DFT results

DFT (PBEsol) predicts that orthorhombic Zn<sub>2</sub>Zr<sub>3</sub>Hf<sub>5</sub>Mg<sub>2</sub> (space group Imm2) has a DOS within ~0.4 eV of E<sub>F</sub> of 0.843 states/eV per atom, a polycrystalline shear modulus in the Voigt-Reuss-Hill approximation of 41.67 GPa, a Young's modulus E in the Hill approximation of 107.8 GPa, a highest Γ-point phonon frequency of the simulation cell of 235.0 cm^-1, an excess enthalpy over a mechanical mixture of P4/mmm MgZr<sub>4</sub>Zn and P4/mmm MgHf<sub>4</sub>Zn of 7.757 meV atom⁻¹ and a Poisson's ratio (Voigt–Reuss–Hill average) of 0.293.
DFT (PBEsol) gives orthorhombic In<sub>4</sub>SiGeS<sub>2</sub>Te<sub>4</sub> (space group Amm2) a DOS within ~0.4 eV of E<sub>F</sub> of 0.413 states/eV per atom and a highest Γ-point phonon frequency of the simulation cell of 249.6 cm^-1.
r2SCAN meta-GGA gives rutile-type iridium oxide a DOS within ~0.4 eV of E<sub>F</sub> of 0.465 states/eV per atom, a directionally averaged bare plasma frequency of 3.909 eV, an intraband plasma frequency ω<sub>p</sub> (E ∥ ab) of 4.232 eV, a Drude plasma frequency for light polarized along c of 3.164 eV, a direction-averaged resistivity scaling figure of merit (ρ<sub>0λ</sub>) of 12.01 10⁻¹⁶ Ω m² and a ρ<sub>0λ</sub> within the basal plane of 10.67 10⁻¹⁶ Ω m².
DFT (PBEsol) predicts that orthorhombic Co<sub>2</sub>LuLaSi<sub>2</sub> (space group Imma) (under uniaxial strain of -1.2% in the [100] direction) has a DOS within ~0.4 eV of E<sub>F</sub> of 0.617 states/eV per atom and an E<sub>strained</sub> − E<sub>unstrained</sub> of 0.499 meV atom⁻¹.
mBEEF gives trigonal Ru<sub>9</sub>W<sub>2</sub>Mo (space group P-3m1) a DOS within ~0.4 eV of E<sub>F</sub> of 0.841 states/eV per atom.
WC predicts that In4Al2NSb5 (space group Pm) has a DOS within ~0.4 eV of E<sub>F</sub> of 0.175 states/eV per atom.
vdW-DF3-opt2 predicts that monoclinic In<sub>2</sub>CuAg<sub>3</sub> (space group Pm) (remark: doubtful) has a DOS within ~0.4 eV of E<sub>F</sub> of 0.261 states/eV per atom.
TM gives orthorhombic GaZnYLa (space group Imm2) a DOS within ~0.4 eV of E<sub>F</sub> of 0.754 states/eV per atom.